cadmium tin telluride (Cd3SnTe4) in Pm-3m by PBEsol => cell volume per atom 27.6 Å^3/atom